DFT results

compound, space group, system, method, result, measured
ordered TaAs0.75P0.25, "C2, #5", "Ge_P, 25% Ge substitution", DFT-r2SCAN, lattice constant a 4.844 Å; lattice constant b 11.64 Å; lattice constant c 4.841 Å; mean distance from the doped site to its 6 nearest neighbours 2.631 Å; change in volume per atom 0.683 %, -
La2 O3, "C2/m, #12", "N_O (12-fold site), 1-in-15 doping, with -4.5% equibiaxial strain parallel to (11-20)", DFT-r2SCAN, net spin moment of the cell 1 μB; largest spin moment on one atom 0.748 μB, -
Au1 Na1 Pb1(110), "Fmmm, #69", 9.8 Å slab, DFT-PBEsol, computed band gap 0.00 eV, -
ThB6, Pm-3m, "(311) surface, 4.9 Å film", DFT-r2SCAN, work function 4.25 eV, "ThB6 (Pm-3m): work function 2.92 eV (Richardson plot, thermionic emission)"
Ca2N, R-3m, "C substituting for N, 14.3% C", DFT-PBEsol, density of states within about 0.4 eV of the Fermi level 0.362 states/eV per atom, -
C1 Si5(100), "I-4m2, #119", 7.1 Å layer with hydrogen surface passivation, DFT-r2SCAN, distance between the film's outermost nuclei other than H 5.605 Å; shortest distance between two atoms other than H 1.904 Å, -
FeB-type HfSi, "Pnma, #62", "V_Si (q = 0), hafnium-rich, 32 atoms/cell", SevenNet-l3i5 (machine-learned potential), formation energy 0.26 eV, -
VO2, -, "(100) film, about 9 Å thick, with Se for the outermost O", DFT-r2SCAN, net magnetic moment 0.42 μB/atom, -